First-principles data

formula, theory, remark, E_segr vs the solute in its ground-state site in bulk Cu (<0 = bound) [eV]
diffusion of In along the fcc Cu Σ5 (210)[001] symmetric tilt GB, PBEsol, the same calculation in r2SCAN missed its lab check, -0.95